Computed values

Task: estimate the rev-vdW-DF2 result for Ru(PF3)* → Ru* + PF3* on Ru(0001) with 5.9 preadsorbed P atoms per nm² (1.02 nm² of surface per periodic cell) (remark: this method missed its lab check on clean surfaces' barriers; the surface itself rearranges; an adsorbed state may be short-lived; the barrier may be too low, as DFT didn't follow the whole path).
Answer: reverse barrier height, Eb,rev, from products at infinite separation on the surface 1.20 eV

Task: estimate the r2SCAN on r2SCAN+rVV10 geometries result for reacted F2 (split into 2 × F (on Cu)) on bare Cu(111) (coverage 1.14 per nm²) (remark: other products may be lower).
Answer: surface work function in the presence of the adsorbate 5.25 eV